Calculated properties

compound; symmetry; case; method; remark; result
unmodified TiC (100) surface; -; ordered monolayer of the thiol C6H6S (R-SH → RS* + ½ H2, R = phenyl), surface density 3.06 molecules per nm², 2 in each cell; BEEF-vdW on rev-vdW-DF2 geometries; not checked against measurements; "ΔE_rxn per molecule (vs uncoated surface + gas, negative if favourable) -0.72 eV; bare-substrate work function 4.65 eV"
monoclinic gallium(III) oxide; -; Li dopant on a Ga site, charge 0, spin 1, on the Ga site with 4 O at a mean 1.84 Å, about C1 symmetry, nucleus: O with 3 Ga at 1.85 to 1.93 Å, 2.72 Å from the atom with the most spin; DFT-HSE06; -; "¹⁷O hyperfine coupling (Axx + Ayy + Azz)/3 -3.89 MHz; anisotropic ¹⁷O hyperfine coupling constant b (A∥ = a + 2b) -3.17 MHz; ¹⁷O quadrupolar coupling constant CQ 6.06 MHz; η 0.11; net unpaired spin inside the atomic Voronoi polyhedron 0.041 electrons; Ns↑ − Ns↓ in the atom's PAW sphere 0.001 electrons"
titanium disilicide; No. 70; randomly distributed Ga_Si substitutional defects, defect-to-lattice-site ratio 11.9:100, corresponding to 18% of the silicon positions; DFT-PBEsol; -; "mass density 4.63 g/cm3; (V − V_perfect)/V_perfect at equal number of lattice sites (uncertainty ≥ 0.5 pp) 3.2 %"
anatase-phase TiO2/GeO2 superlattice with (100) interfaces; -; 3 and 1 cation planes in turn, stress-free, space group Pmma; DD-PBE0 on r2SCAN+rVV10 geometries; not checked against measurements; computed bandgap 3.69 eV
reaction Al(CH3CH(CH2)CH3)3* → Al(CH3CH(CH2)CH3)2* + CH3CH(CH2)CH3* on Al-terminated RuAl(100) precovered with 1.2 chd per nm²; -; 1.61 nm² cell, chd: 1,3-cyclohexadiene; harmonic transition-state theory on RPBE//rev-vdW-DF2; "the path may rise further; only an estimate, as no saddle converged; may be too fast, as any rise to the separated fragments isn't counted; the reactant is unbound in this method, so this means little"; "log10 of the forward rate constant in s⁻¹ at 200 °C 7.7; log10 of the forward rate constant in s⁻¹ at 300 °C 8.4; log10 of the forward rate constant in s⁻¹ at 400 °C 8.9"
F adatom on freestanding 1L-WSe2 (2H, biaxial strain ε = +4%); -; -; DFT-HSE06; such sites, shapes and spins missed their lab check; "F height above the top atomic layer in charge state 0 1.72 Å; atomic charge of F by Bader partitioning, total charge 0 -0.61 e; total magnetic moment (spin only) in charge state -1 0.0 Bohr magnetons; shortest F–Se bond length, charge state -1 2.52 Å; F height above the top atomic layer in charge state -1 1.63 Å; atomic charge of F by Bader partitioning, total charge -1 -0.80 e"
InGaZnO4 in a low-density amorphous state at 5.53 g/cm³; -; "O atom (neighbours Ga at 1.81 Å (which has 4 O), Ga at 1.83 Å (4 O), In at 2.26 Å (3 O); 2.77 Å from the defect) at an O vacancy with one H 2.5 Å away (charge -1; as H on metal; the missing O was bonded to 4 In; the metals nearest to the vacant site are In at 1.9 Å, In at 2.0 Å, In at 2.5 Å, In at 2.7 Å and Ga at 3.6 Å)"; DFT-r2SCAN; "not checked against measurements; a learned potential made the glass; metals trap two of the electrons, and in HSE06 such forms are almost never as stable as charge +1; includes a lasting rearrangement of the glass; without the cell's charged background, about 0.2 eV higher per unit of positive charge; with the core hole its sign may differ"; "O 1s BE shift (initial state only) vs. mean O BE of the defect-free film 0.04 eV; defect-induced initial-state shift in the O 1s binding energy of the same atom -0.66 eV"
bare Si(100) in the p(2×2) buckled-dimer reconstruction; -; "O atom (in ClMoO2; bonded to Mo, and to Si of the surface; one of 2 alike) of reacted MoO2Cl2 (split into ClMoO2 (on Si) and Cl (on Si)), adsorbate coverage of 0.85 per nm²"; PBEsol ΔSCF on r2SCAN+rVV10 geometries; "its lab check passed, but had no case like this; other products may be lower"; BE(O 1s) relative to E_vac of the surface prior to adsorption (single-line experimental calibration) 535.78 eV
monoclinic zirconium dioxide; No. 14; oxygen vacancies, threefold-coordinated O site, neutral, directionally averaged; HSE06 (partly with r2SCAN force constants) + T-matrix and Boltzmann transport; "the same calculation in r2SCAN missed its lab check; the change in the bonds probably reaches beyond the atoms calculated; the host's anharmonic force constants fit less well than usual; a lower structure may have been missed; this charge state may not be the stable one"; "lattice contribution to the thermal conductivity at room temperature with 1 × 10¹⁷ defects per cm³ 10.6 W/mK; lattice thermal conductivity at room temperature for a defect concentration of 1 × 10¹⁸ cm⁻³ 10.6 W/mK; 300 K lattice thermal conductivity at a defect density of 1E19 cm-3 10.5 W/mK; lattice thermal conductivity κL (300 K, 1e20 defects/cm³) 9.57 W/mK; lattice thermal conductivity (LTC) with 1 × 10^21 defects/cm^3 at room temperature 6.42 W/mK"
amorphous In-Ga-Zn oxide (In:Ga:Zn = 5:1:6); -; "In atom (bonded to 5 O; 3.93 Å from the defect) at an O vacancy (charge +2; the missing O was bonded to 1 In, 1 Ga and 2 Zn; nearest metals Zn at 1.9 Å, Zn at 2.2 Å, Ga at 2.4 Å, In at 2.6 Å and Zn at 3.1 Å)"; DFT-r2SCAN; "not checked against measurements; a learned potential made the glass; without the cell's charged background, about 0.2 eV higher per unit of positive charge; with the core hole its sign may differ"; "In 1s BE shift (initial state only) vs. mean In BE of the defect-free film -0.11 eV; defect-induced initial-state shift in the In 1s binding energy of the same atom -0.27 eV"
amorphous In-Ga-Zn-O (In:Ga:Zn = 1:1:2); -; O atom (bonded to 2 In and 2 Zn at 1.90 to 2.39 Å), quenched sample no. 8, free of defects; r2SCAN with semicore states; "such values missed their lab check; a learned potential made the glass"; electric quadrupole coupling constant C_Q of the O-17 nucleus 2.15 MHz
hydroxylated monoclinic HfO2(-111) surface (2.3 terminal OH/nm², 2.3 bridging OH/nm²); -; "C atom (bonded to 3 H and B; one of 2 alike) of intact adsorbed BMe3, adsorbate coverage of 0.76 per nm²"; r2SCAN on r2SCAN+rVV10 geometries; -; "ground-state Bader charge of C -0.56 e; Bader charge on core-ionised C, counting the hole's positive charge -1.30 e; gain in QTAIM electron population of the adsorbate due to the core hole (exaggerates the charge transfer) 0.09; spread of initial-state C 1s binding-energy shifts over like sites (maximum minus minimum) 0.24 eV"
OsAl; Pm-3m; Sn migration by the vacancy mechanism, on Al's site, paired with a vacancy of Al; DFT-r2SCAN; "not checked against measurements; in the lowest pair an atom of Os has filled the Al vacancy and left its own site empty"; impurity–vacancy binding energy (positive if attractive) 0.51 eV
oxygen-vacancy–nitrogen complex near the interface of an amorphous Al2O3 film on amorphous InGaZnO4; -; 2.5 angstroms inside the InGaZnO4 (amorphous) from interface 2; DFT-HSE06; "one site in one model; a nearby site is lower; a lower state of another sort isn't counted; a lower structure may be missing; the defect moves or rebonds away from this site; an unsure charge correction; not checked against measurements"; "E_bind of N (isolated-atom reference, positive = stable against loss of the atom), EF at the amorphous InGaZnO4 VBM 9.84 eV; Eb(N) at EF = midgap of a-InGaZnO4 (vs. free N atom, Eb > 0 means bound) 5.90 eV"
amorphous In-Ga-Zn-O (In:Ga:Zn = 3:1:2); -; "O atom (bonded to 3 In and 1 Zn; 3.29 Å from the defect) at an O vacancy with one H 2.8 Å away (charge -1; as H on metal; the missing O was bonded to 2 In, 1 Ga and 1 Zn; the metals nearest to the vacant site are In at 1.5 Å, In at 2.1 Å, Zn at 2.2 Å, Ga at 2.2 Å and Ga at 3.4 Å)"; DFT-r2SCAN; "not checked against measurements; a learned potential made the glass; metals trap two of the electrons, and in HSE06 such forms are almost never as stable as charge +1; without the cell's charged background, about 0.2 eV higher per unit of positive charge; with the core hole its sign may differ"; "O 1s BE shift (initial state only) vs. mean O BE of the defect-free film -0.08 eV; defect-induced initial-state shift in the O 1s binding energy of the same atom -0.17 eV"
reaction MoOCl4* → MoCl4* + O* on Si-terminated Mo3Si(110) precovered with 5.9 CH3 per nm²; -; surface cell area 1.35 nm²; harmonic transition-state theory on RPBE//rev-vdW-DF2; "the layer rearranges into a higher form than its reference, and a lower one may exist; may be too fast, as any rise to the separated fragments isn't counted"; log10 of the reactive sticking probability at 300 °C, assuming no blocking by the layer -20.1
amorphous phase of SrTiO3; -; reaction Ti-O + NH3 → Ti-NH2 + H-O of one molecule with one Ti-O bond, Ti–O scission at a site chosen as representative, 1.78 Å bond, target Ti bound to 4 O, leaving-group O shared by 1 Ti and 3 Sr at 99°, 108° and 133° to the cleaved bond; transition-state theory on r2SCAN+rVV10; "not checked against measurements; a learned potential made the glass; other bonds change too; the search is unsure in glasses with a metal; includes the molecule's move from another atom, where it may react more easily; the attacked bond doesn't fully break; no tunnelling or back reaction"; "log10 rate coefficient (s⁻¹, molecule already at the bond, 400 °C) 2.4; log10 rate coefficient (s⁻¹, molecule already at the bond, 900 °C) 7.1"
Al,Y-codoped polar orthorhombic (Pca2_1) HfO2 with Al on 3.12% and Y on 3.12% of the cation sites and compensating vacancies on 1.56% of the O sites; -; no applied stress, one SQS realization with cell contents Hf30AlYO63; r2SCAN+rVV10; not checked against measurements; computed bandgap (counting any defect levels) 4.22 eV
ZrO2 (polar orthorhombic, No. 29) doped with Ca and Mo on 6.25% and 6.25% of the cation sites respectively; -; no applied stress, one SQS realization with cell contents Zr28Ca2Mo2O64; DFT-HSE06; not checked against measurements; "lattice constant a 5.306 Å; b 5.070 Å; unit-cell edge c 5.100 Å"
the reaction Al(CH3)3I* → Al(CH3)3* + I* on Al-terminated D023-ZrAl3(110); -; -; harmonic transition-state theory on r2SCAN+rVV10//rev-vdW-DF2; "the same calculation in rev-vdW-DF2 missed its lab check on barriers; only an estimate, as no saddle converged"; common logarithm of the rate constant of the back reaction in s⁻¹ per site, at 300 °C and unit coverages 5.8
the reaction AlH(Me-amd)* → AlH* + Me-amd* on Al/Cu-terminated θ-CuAl2(101); -; Me-amd: N,N'-dimethylacetamidinate; harmonic transition-state theory on r2SCAN+rVV10//rev-vdW-DF2; the same calculation in rev-vdW-DF2 missed its lab check on barriers; "log10 of the forward rate constant in s⁻¹ at 200 °C 2.5; log10 of the forward rate constant in s⁻¹ at 300 °C 4.0; log10 of the forward rate constant in s⁻¹ at 400 °C 5.1; common logarithm of the rate constant of the back reaction in s⁻¹ per site, at 300 °C and unit coverages 7.9"
gas-phase dissociation LaCl2(NHtBu)⁺ (rearranged) → LaCl2 + NHtBu⁺ (rearranged); -; -; ωB97M-V//ωB97X-D3(BJ); not checked against measurements; fragmentation energy at 0 K 1.21 eV
In–As bond cleavage in In(OH)2(H2O)-AsH2 (a cluster model of InAs) by OH⁻ in aqueous solution; -; hydrolysis reaction, 4 additional explicit waters, etchant concentration 1 mol/L; ωB97M-V/C-PCM//B3LYP-D4; "this method missed its lab check; includes the metal's uptake of water; the metal may hold too few waters"; "Gibbs free energy of the reactant complex relative to the separated reactants at 25 °C -64.5 kJ/mol; Gibbs energy of TS-1 relative to the free reactants, In-As breaks, at 25 °C 35.0 kJ/mol; free energy of intermediate INT relative to the separated reactants, cleaved bond and no new ligand other than water on the metal, 25 °C 30.0 kJ/mol; G(TS2) − G(separated reactants) for H transfer at 25 °C 44.1 kJ/mol; relative free energy of the product complex (PC) at 25 °C, with the sum of the isolated reactants set to zero -1.6 kJ/mol"
single Fe adatom at a type-A step edge (square microfacet) of Au(111); -; -; transition-state theory on RPBE with r2SCAN+rVV10's prefactor; "the same calculation in r2SCAN+rVV10 missed its lab check on barriers; the adatom is metastable, as it's lower once it enters or rearranges the surface"; "per-path rate constant for adatom hopping on the terrace at 25 °C 2e+10 s⁻¹; per-path rate constant for adatom hopping on the terrace at 100 °C 5.1e+10 s⁻¹"